Calculated properties

F-modified hydroxylated m-HfO<sub>2</sub>(-111) (2.3 terminal + 2.3 bridging OH/nm², 3.1 OH/nm² replaced by F), recoil ejection of HfF from the surface, 22.6 eV recoil of HfF as a whole along the outward surface normal, 5 Hf-O and 1 Hf-F bonds to the surface, Hf 1.85 Å below the highest atom, 1.31 nm² cell, 0 K, single trajectory, departing fragment = kicked atoms plus any ligands still attached, minus any atoms that broke away by r²SCAN molecular dynamics (remark: may be off, as the trajectory didn't conserve energy well) => magnetic moment within the departing fragment's atomic spheres (at 113.8 fs) 0.00 μB, magnetic moment within the departing fragment's atomic spheres (at 148.3 fs) 0.00 μB, magnetic moment within the departing fragment's atomic spheres (at 179.8 fs) 0.00 μB, magnetic moment within the departing fragment's atomic spheres (at 214.3 fs) 0.00 μB, magnetic moment within the departing fragment's atomic spheres (at 256.3 fs) 0.00 μB